Computed values

Q: What does hybrid DFT (HSE06) give for ordered Zn0.375Cd0.625S in Pm, No. 6?
A: The mean distance from Cd to its 4 nearest neighbours is 2.537 Å and the mean distance from Zn to its 4 nearest neighbours is 2.377 Å.

Q: What does DFT-PBEsol give for ordered Cd0.5Hg0.5Se in Cm, No. 8?
A: The mean distance from Cd to its 4 nearest neighbours is 2.640 Å.

Q: What does hybrid DFT (HSE06) give for ordered Cu2Zn0.5Cd0.5GeSSe3 in Cm, No. 8?
A: The mean distance from Cd to its 4 nearest neighbours is 2.616 Å and the mean distance from Zn to its 4 nearest neighbours is 2.490 Å.

Task: estimate the DFT (r2SCAN) result for Ba1 Cd1 Cs2 Hg1 S4 in Cm, No. 8.
Answer: mean distance from Cd to its 4 nearest neighbours 2.604 Å and mean distance from Hg to its 4 nearest neighbours 2.640 Å

Q: What does hybrid DFT (HSE06) give for ordered Cd0.375Hg0.125Mg0.5S0.25Se0.75 in Cm, No. 8?
A: The mean distance from Cd to its 4 nearest neighbours is 2.611 Å and the mean distance from Hg to its 4 nearest neighbours is 2.654 Å.

Q: What does DFT (r2SCAN) give for ordered Mg0.5Cd0.5Se0.25Te0.75 in Pm, No. 6?
A: The mean distance from Cd to its 4 nearest neighbours is 2.795 Å.

Q: What does DFT-PBEsol give for ordered Mg0.25Cd0.5Zn0.25Te in Cm, No. 8?
A: The mean distance from Cd to its 4 nearest neighbours is 2.804 Å and the mean distance from Mg to its 4 nearest neighbours is 2.773 Å.

Q: What does DFT-PBEsol give for Cd1 In3 P3 Se3 Zn2 in Cm, No. 8?
A: The mean distance from Cd to its 4 nearest neighbours is 2.625 Å and the mean distance from Zn to its 4 nearest neighbours is 2.449 Å.